Zn3Sb2O8 (space group P21/c, No. 14); BSE on r²SCAN; linear dichroism at the O 1s absorption edge: 4.82 Mb; energy of the first O K-edge peak below the conduction band minimum (BSE): 0.6 eV
Ra2Cu3O5 (space group Cmmm); r²SCAN+U with independent particles and r²SCAN+U's gap, where absorption reaches 1 per μm (remark: by direct transitions alone, 0.33 eV above the indirect gap); absorption onset (α = 1 μm⁻¹): 1.38 eV
PdAuSe4 (space group P2/m, No. 10); DFT-r2SCAN; calculated bandgap: 0.00 eV
Li2BaI4 (space group Cccm, No. 66); DFT-HSE06; highest Γ-point phonon frequency without LO–TO splitting (HSE06): 327 cm⁻¹; maximum IR mode intensity calculated with HSE06: 375 km/mol per formula unit; volume-normalized sum of all IR mode intensities calculated with HSE06: 4.92 km/mol per Å³; fraction of the total IR intensity in the strongest line (HSE06): 29 %; position of the strongest IR peak (HSE06): 292 cm⁻¹
MnAu (space group P4/mmm, No. 123); DFT-r2SCAN; rms Fermi velocity: 8.04 10⁵ m/s; a-axis plasma frequency: 5.75 eV; plasma frequency along the b axis: 5.75 eV; Drude plasma frequency for E ∥ c: 6.25 eV
silver zinc tin sulfide (Ag2ZnSnS4) (space group I-42m, No. 121); TASK; calculated offset of the lowest direct gap above the band gap from the TASK meta-GGA: 0.00 eV
Li2CeP2 (space group P-3m1, No. 164); r²SCAN+rVV10; bulk elastic modulus: 59 GPa
KSbP2Se6 (space group P21, No. 4); rev-vdW-DF2; calculated E_g (direct): 1.75 eV
DyMnO3 (space group Pnma); r²SCAN+U; bulk elastic modulus: 177 GPa; vs experiment: bulk modulus 192 GPa (orthorhombic distorted perovskite, powder, 298 K, Birch-Murnaghan fit, synchrotron high-pressure XRD)
Li2MgBr4 (space group Cmmm, No. 65); DFT-HSE06; calculated E_g (direct): 5.84 eV; calculated electronic band gap E_g with SOC included: 5.66 eV
Zr3SnO (space group Cmcm, No. 63); DFT-r2SCAN; crystallographic density D_x: 7.45 g/cm^3; formation energy with respect to competing phases: 98 meV per atom; cohesive energy E_c: 6.05 eV/atom; total DOS at the Fermi energy: 0.56 per eV per atom
TaTe3 (space group Cmcm); r²SCAN+rVV10; a-axis plasma frequency: 4.49 eV; plasma frequency along the b axis: 1.42 eV; Drude plasma frequency for E ∥ c: 2.88 eV; intraband plasma frequency maximised over crystal directions: 4.49 eV
Sr4PdO6 (space group R-3c); Boltzmann equation in the hybrid HSE06; ratio of coherences' conductivity κ_C to total lattice thermal conductivity at 300 K (Boltzmann equation, HSE06): 12.29 %; lattice thermal conductivity anisotropy ratio κ_max/κ_min at 300 K (BTE, HSE06): 1.25; min. principal κ_L (300 K, BTE, HSE06): 3.14 W/(m·K); phonon ⟨Γ/ω⟩ at 300 K (HSE06, BTE): 2.02 %; orientation-averaged phonon thermal conductivity at 300 K calculated with the HSE06 hybrid functional: 3.4 W/(m·K)
YO (space group Fm-3m); DFT-r2SCAN; ΔE_f: -2.99 eV/atom
yttrium pyrogermanate (Y2Ge2O7) (space group P43212, No. 96), temperature: 300; Boltzmann equation in r²SCAN; average phonon linewidth-to-frequency ratio at 300 K from the Boltzmann transport equation with r2SCAN: 1.92 %; relative coherence contribution to the lattice thermal conductivity at 300 K (BTE, r2SCAN): 14.25 %
Lu2UO6 (space group P321, No. 150), temperature: 900, bands: hse06, carriers: electrons, doping: 19; derived from AMSET without the carriers' screening of phonons (r²SCAN's bands fitted to HSE06's, with spin-orbit coupling), and from the phonons' Boltzmann equation (r²SCAN); n-type zT_max at 900 K with κ_lat extrapolated from 300 K: 0.013
Li4Mo3O8 (space group C2); r²SCAN+U; crystallographic density D_x: 4.55 g/cm^3; formation energy with respect to competing phases: 68 meV per atom
TiTcB2 (space group Pnma, No. 62); DFT-r2SCAN; relative spread of the superconducting gap Δ_k across the Fermi surface in r2SCAN: 40 %; superconducting coherence length in the clean limit: 151.6 nm; λ_L (clean limit, r2SCAN): 86 nm; r2SCAN product λ⟨ω²⟩ of EPC constant and mean square phonon frequency: 825 meV²; r2SCAN logarithmically averaged phonon energy ħω_log: 31.1 meV
LaPdO3 (space group Pnma); r²SCAN+rVV10; bulk elastic modulus: 180 GPa
GaAlS3 (space group Cc, No. 9); G0W0 with spin-orbit coupling; calculated bandgap: 3.96 eV
(011) orthorhombic nickel germanide surface (space group Pnma, No. 62), spin-paired calculation; DFT-r2SCAN; E_surf: 1.32 J m-2
sudburyite (PdSb) (space group P63/mmc), (20-21) surface; DFT-r2SCAN; electron work function: 4.63 eV
NiTaO3 (space group P-1, No. 2); r²SCAN+U; bulk elastic modulus: 195 GPa
(110) La3TiO surface (space group Pm-3m, No. 221); DFT-PBEsol (remark: perhaps lowered by a distortion); E_surf: 1.08 J m-2